Simulation summary

NaLi2Lu3Rh3Sb3 (space group Imm2, no. 44) by PBE0+SOC → enthalpy of mixing ΔH_mix from the F-43m end members LiLuRhSb and NaLuRhSb 5.540 meV per atom
Y2Co3Ge (space group P63/mmc), (10-10) surface, 9.0 Å film by HSE12s → calculated band gap Eg 0.00 eV
Ca2Mg3Pd (space group R-3m, no. 166), Zn_Mg, 16.7% Zn doping by r2SCAN meta-GGA → electronic density of states near the Fermi level (within about 0.4 eV) 0.574 states/eV per atom
ScGa2Al3N6 (space group P3m1), neutral N vacancy (site 2 of 6), 36-atom cell by HSE06 hybrid DFT → calculated largest gap near EF 1.420 eV, calculated E_gap (HOMO-LUMO) 1.028 eV, total magnetic moment per cell 1 μB, largest local spin magnetic moment μ_spin 0.090 μB
ScPdAu4 (space group C2/m, no. 12), (010)-oriented surface, 4.3 Å thick layer by PET-OMAD-S (machine-learned potential) → surface energy 1.36 J m⁻²
BaPbZr2O6 (space group R3) by TM → CBM effective mass 1.29 mₑ
GeHfO3 (space group R3m, no. 160), (11-20)-oriented surface, 8.6 Å thick layer by r2SCAN+D3(BJ) → EA 2.65 eV
W2Ru3Ir3 (space group Pm, no. 6), Pd_Ir (site 3 of 3), 1 out of 12 by r2SCAN+SOC (remark: doubtful: it includes the strain energy of another functional's geometry) → substitution energy E_sub 0.82 eV
tetragonal strontium nickel tungstate, Cu_Ni, 1 out of 4 by r2SCAN meta-GGA (remark: doubtful) → average distance from the dopant site to its 6 nearest neighbors 2.058 Å, ΔV/V (per-atom volumes) 0.369 %
ScRh2Si2 (space group I4/mmm, no. 139), (100)-oriented surface, 3.9 Å thick layer by HSE06 hybrid DFT → calculated band gap Eg 0.00 eV
V2Ir3Al (space group P4/mmm, no. 123), (110)-oriented surface, 7.9 Å thick layer by r2SCAN+SOC → electronic density of states near the Fermi level (within about 0.2 eV) 0.957 states/eV per atom
Zr4Co3NiGe4 (space group I-42m, no. 121) by mBEEF (remark: doubtful: it includes the strain energy of another functional's geometry) → ΔEf -0.78 eV atom⁻¹
NaCl-type cerium monoxide, (001)-oriented surface, 7.4 Å thick layer by r2SCAN meta-GGA → work function 2.33 eV
MnFe2PdNi2 (space group P4mm, no. 99), (110)-oriented surface, 3.7 Å thick layer by HSE06 hybrid DFT → net spin moment 2.16 μ_B/atom
Zr4MnRh3 (space group P4/mmm, no. 123), (110)-oriented surface, 6.8 Å thick layer by r2SCAN meta-GGA → surface energy 1.53 J m⁻²
ZnIn2 (space group Fm-3m, no. 225), Sn_In, 1 out of 16 by optPBE-vdW (remark: doubtful: it includes the strain energy of another functional's geometry) → substitution energy E_sub 0.09 eV